First-principles data

SevenNet-l3i5 (machine-learned potential) predicts that Ga1 In5 (space group C2/m, no. 12) has a formation energy of 0.02 eV atom⁻¹. In the lab, ZnSe (F-43m) shows a formation enthalpy of -163 kJ/mol. LDA gives ZnSe (space group P6222) a formation energy of -0.50 eV atom⁻¹. PBEsol gives Ta1 W5 (space group P-3m1, no. 164) a formation energy of -0.07 eV atom⁻¹. vdW-DF3-opt2 gives SrNb2Ir2 (space group I4/mmm) a formation energy of -0.41 eV atom⁻¹. MS-PBEl predicts that Al2 Ga2 N3 P1 (space group Cmm2, no. 35) (remark: doubtful: it includes the strain energy of another functional's geometry) has a formation energy of -0.56 eV atom⁻¹. HSE06 gives Au2 Cu1 (space group P4/nmm, no. 129) a formation energy of -0.02 eV atom⁻¹. LDA gives Ti4RhCu3 (space group P4mm) a formation energy of -0.26 eV atom⁻¹. SevenNet-0 (machine-learned potential) gives As2 La3 Te1 (space group Immm, no. 71) a formation energy of -1.63 eV atom⁻¹. PET-MAD-S 1.6+D3(BJ) (machine-learned potential) gives Mo1 N2 Zn1 (space group P63/mmc, no. 194) a formation energy of -0.51 eV atom⁻¹. HSE06 gives MgZnSe2 (space group R-3m) a formation energy of -0.96 eV atom⁻¹. MACE-MPA-0 (machine-learned potential) predicts that Cu2 O1 Rb2 Se1 (space group Amm2, no. 38) has a formation energy of -0.81 eV atom⁻¹. PBEsol predicts that O6 Sc2 Ti1 Zn1 (space group R-3, no. 148) has a formation energy of -2.95 eV atom⁻¹.